DFT results

Formula & System & Theory & Remark & Result \\
\hline
reaction Pt(CH3)2(cod)(g) + SiH2I2(g) → PtSi(s) + 4 C2H2(g) + 3 H2(g) + 2 CH3(g) + 2 I(g) & cod: 1,5-cyclooctadiene & ωB97M(2) with measured sublimation enthalpies and rev-vdW-DF2's formation energy of the solid & the same calculation in ωB97M-V missed its lab check & reaction enthalpy at 298 K 13.70 eV \\
butanal adsorbed on bare monoclinic WO3(001) & coverage 0.92 per nm², intact & RPBE-D3//r2SCAN+rVV10 & - & binding energy to the surface (negative if bound) -0.92 eV \\
lone Rh adatom on a suspended 1H-MoS$_2$ sheet, one layer thick, with a 21.8° tilt boundary of pentagons and heptagons with S-S bonds & - & r2SCAN+rVV10 & not checked against measurements; a trap on the path costs more to leave; assumes that the spin changes freely; leaving the opening costs more & trans-sheet penetration energy barrier measured from the as-landed position 0.76 eV \\
amorphous In-Ga-Zn-O (In:Ga:Zn = 1:3:2) & O atom (bonded to 1 In and 2 Ga; 2.46 Å from the defect) at an O vacancy (charge 0; the missing O was bonded to 2 In and 1 Ga; nearest metals In at 1.6 Å, Ga at 1.9 Å, In at 2.0 Å, Ga at 3.2 Å and Ga at 3.2 Å) & r2SCAN meta-GGA & not checked against measurements; a learned potential made the glass; with the core hole its sign may differ & initial-state contribution to the O 1s binding energy shift from the average over O atoms in the defect-free film 0.21 eV; initial-state chemical shift of the O 1s XPS binding energy from the same atom's defect-free value 0.15 eV \\
alpha-CaF$_2$ & point defect Zn$_{i}$ & HSE06 hybrid DFT & - & nearest-neighbour Zn–F distance, charge state +2 2.15 Å; nearest-neighbour Zn–F distance, charge state 0 2.50 Å; nearest-neighbour Zn–F distance, charge state -2 2.56 Å \\
pristine Cu(111) & tricarbonyl(trimethylenemethane)ruthenium adsorbed on a full inhibitor layer of ethanethiol (bound by EtSH → C2H5S* + ½ H2; 6.1 per nm²), 1.48 nm² slab cell, gas phase at 10 Pa & transition-state theory on optB88-vdW//r2SCAN+rVV10 & not checked against measurements; with estimated vibrations & base-10 logarithm of the equilibrium fractional coverage of the intact adsorbate at 250 °C, without reactions -10.5 \\
pristine (100) surface of TiN & reaction Ru(tmm)(CO)3 → Ru(tmm)(CO)2* + CO* (Ru(tmm)(CO)3 = tricarbonyl(trimethylenemethane)ruthenium) at a full inhibitor layer of pivalic acid (bound by tBuCOOH → C5H9O2* + ½ H2; 3.9 per nm²), 1.78 nm² slab cell, gas phase at 10 Pa & transition-state theory on r2SCAN+rVV10 & not checked against measurements; from a constrained structure, not a true saddle; the reference layer relaxed to a lower form; with estimated vibrations & decadic logarithm of the reaction probability per incident molecule at 250 °C -59.1 \\
two-atom system of uncharged Xe and Tl in free space & lowest-energy electronic solution found, vs. two non-interacting atoms & scalar-relativistic LDA & not checked against measurements; lacks spin-orbit coupling, which matters here & pair interaction energy at an interatomic distance of 2 Å 8.574 eV; pair interaction energy at an interatomic distance of 2.2 Å 4.189 eV; pair interaction energy at an interatomic distance of 2.4 Å 1.939 eV; pair interaction energy at an interatomic distance of 2.6 Å 0.788 eV; pair interaction energy at an interatomic distance of 2.8 Å 0.218 eV; pair interaction energy at an interatomic distance of 3 Å -0.044 eV \\